First-principles data

formula, space group, method, result
CrTiF6, I4/mmm, r2SCAN+U, ⟨V_Bader⟩(Cr) 10.1 Å³; ⟨V_Bader⟩(Ti) 6.5 Å³; ⟨V_Bader⟩(F) 15.8 Å³
monoclinic SrMgB₂O₅, P2₁/c, r2SCAN, ⟨V_Bader⟩(Sr) 16.4 Å³; ⟨V_Bader⟩(Mg) 4.8 Å³; ⟨V_Bader⟩(B) 1.6 Å³; ⟨V_Bader⟩(O) 15.4 Å³
Cs3Fe2Cl9, P-3m1, r2SCAN+U+rVV10, ⟨V_Bader⟩(Cs) 34.0 Å³; ⟨V_Bader⟩(Fe) 9.6 Å³; ⟨V_Bader⟩(Cl) 29.2 Å³
Ag3ZnIn, P-1, r2SCAN, ⟨V_Bader⟩(Ag) 18.3 Å³; ⟨V_Bader⟩(Zn) 13.9 Å³; ⟨V_Bader⟩(In) 19.2 Å³